Simulation summary

When Ru diffusion along the Σ5 (001) twist GB in fcc Ir is calculated with PBEsol (remark: the same calculation in r2SCAN missed its lab check; not relaxed in its magnetic state), the energy of the segregated solute minus that at its most stable site in bulk Ir is -0.04 eV.